DFT results

Compound  System  Theory  Remark  Fermi level above the amorphous Si3N4 VBM at which charge states +2 and 0 have equal formation energy [eV]  CTL (+2/0) depth below the a-Si3N4 CBM [eV]  Fermi level above the amorphous SiO2 VBM at which charge states +2 and 0 have equal formation energy [eV]  CTL (+2/0) depth below the a-SiO2 CBM [eV]  Fermi level above the amorphous Si3N4 VBM at which charge states 0 and -1 have equal formation energy [eV]  CTL (0/-1) depth below the a-Si3N4 CBM [eV]
O vacancy near the interface of SiO2 on Si3N4 (model 2)  site in the amorphous SiO2 film, 0.6 Å off interface 1, CN = 2 (Si)  DFT-HSE06  one site in one model; this method missed its lab check  0.73  3.71  3.48  4.00  3.41  1.03